DFT results

reaction Ir(cod)(Cp)* → Ir(cyclo[CCH2CH2CHCHCH2CH2CH])(Cp)* + H* on Ir(111) precovered with 5.6 NH per nm², 1.61 nm² cell, cod: 1,5-cyclooctadiene by harmonic transition-state theory on optB88-vdW//rev-vdW-DF2 (remark: the same calculation in rev-vdW-DF2 missed its lab check on clean surfaces' barriers; the layer has a lower arrangement that the search missed; the layer rearranges into a higher form than its reference, and a lower one may exist; the search may have missed a lower arrangement of the layer; may be too fast, as any rise to the separated fragments isn't counted) => log10 of the forward rate constant in s⁻¹ (200 °C) -0.6, log10 of the forward rate constant in s⁻¹ (300 °C) 1.8, log10 of the forward rate constant in s⁻¹ (400 °C) 3.5, log10 of the reaction probability per collision from the gas (300 °C, if the layer doesn't block it) -5.8
scission of surface-bound Al(C₂H₅)Cl₂ into surface-bound AlCl₂ and C₂H₅ on the Al/Ru termination of RuAl(110) by harmonic transition-state theory on RPBE//rev-vdW-DF2 => log10 of the forward rate constant in s⁻¹ (200 °C) 8.9, log10 of the forward rate constant in s⁻¹ (300 °C) 9.6, log10 of the forward rate constant in s⁻¹ (400 °C) 10.1, log10 of the backward rate constant in s⁻¹ (300 °C, per site at unit coverages) 10.0, log10 of the reaction probability per collision from the gas (300 °C) -0.1
*CCF₃ → *CCF₂ + *F over Rh(100) by harmonic transition-state theory on r2SCAN+rVV10//rev-vdW-DF2 (remark: the same calculation in rev-vdW-DF2 missed its lab check on barriers) => log10 of the forward rate constant in s⁻¹ (200 °C) 2.5, log10 of the forward rate constant in s⁻¹ (300 °C) 4.4, log10 of the forward rate constant in s⁻¹ (400 °C) 5.7, log10 of the backward rate constant in s⁻¹ (300 °C, per site at unit coverages) 3.8
the reaction Mo(CH2CHCH2)Cp(CO)2* → Mo(cyclo[CCHCHCHCH])(CH2CHCH2)(CO)2* + H* on Mo(321) precovered with 10.8 H per nm², 1.67 nm² cell by harmonic transition-state theory on r2SCAN+rVV10//rev-vdW-DF2 (remark: the same calculation in rev-vdW-DF2 missed its lab check on clean surfaces' barriers; an adsorbate's ring lies on the surface, and has nearly left its metal; the barrier may be too high, as the path starts above the reactants' lowest state; the barrier may be too low, as DFT didn't follow the whole path; may be too fast, as any rise to the separated fragments isn't counted) => log10 of the forward rate constant in s⁻¹ (200 °C) 3.6, log10 of the forward rate constant in s⁻¹ (300 °C) 5.5, log10 of the forward rate constant in s⁻¹ (400 °C) 6.9
(CH₃)₂NNH₂* + O* → CH₃N(CH₂)NH₂* + OH* over Ru(0001) at an O precoverage of 9.8 per nm², 1.02 nm² surface supercell by harmonic transition-state theory on rev-vdW-DF2 (remark: this method missed its lab check on clean surfaces' barriers; may be too fast, as any rise to the separated fragments isn't counted) => log10 of the forward rate constant in s⁻¹ (200 °C, per site at unit coverages) 1.9, log10 of the forward rate constant in s⁻¹ (300 °C, per site at unit coverages) 4.0, log10 of the forward rate constant in s⁻¹ (400 °C, per site at unit coverages) 5.5